DFT results

r2SCAN+rVV10 predicts that the reaction O-H* + Si2Cl6 → O-Si(SiCl3)Cl2* + HCl (first ligand exchange; SiCl3 = trichlorosilyl) on Si(100)-2×1 slab with one OH on every dimer atom on one side of the row and one H on every dimer atom on the other (slab area 1.18 nm² per cell) has a length of the new Si-O bond in the product of 1.60 Å.